Simulation summary

formula & space group & case & method & remark & result \\
\hline
intermetallic Sc$_{5}$TiIn$_{6}$ & Immm & - & SOGGA & - & density of states within about 0.4 eV of the Fermi level 0.836 states/eV per atom; spin polarisation near the Fermi level 0.59 %; largest spin moment on one atom 1.006 μB \\
intermetallic W$_{2}$PtPd$_{3}$ & Pmm2 & - & PET-MAD-S 1.6 (machine-learned potential) & - & volume 15.0 Å³/atom \\
intermetallic Zn$_{13}$Al$_{2}$ & R$\bar{3}$m & neutral point defect $\mathrm{Al_{i}}$, 30-site supercell & DFT-LDA & - & density of states within about 0.4 eV of the Fermi level 0.248 states/eV per atom \\
(110) intermetallic ZrAgZn$_{2}$ surface & Fm$\bar{3}$m & 11.3 Å slab & rev-vdW-DF2 & doubtful: it includes the strain energy of another functional's geometry & surface energy 1.48 J/m2 \\
In5As3S3 & Pm & neutral In vacancy (next to 3 As and 1 S), 33-atom cell, from the pure elements & HSE06 hybrid DFT & doubtful: it includes the strain energy of another functional's geometry & formation energy 3.93 eV \\
(100) BaPd$_{2}$GeAs surface & I4/mmm & 4.4 Å slab & r2SCAN meta-GGA & - & work function 3.47 eV \\
Bi$_{3}$AsS$_{6}$ & Cmc2$_{1}$ & point defect $\mathrm{Sb_{S}}$ (next to 1 As and 3 Bi), substituted fraction x = 1/24 & DFT (PBEsol) & doubtful & substitution energy 1.80 eV \\
Ba$_{3}$Ti$_{2}$SnO$_{9}$ (barium titanium tin oxide) & Cmm2 & - & SCAN0 & - & theoretical widest gap near the Fermi level 5.064 eV; theoretical gap between filled and empty levels 5.064 eV \\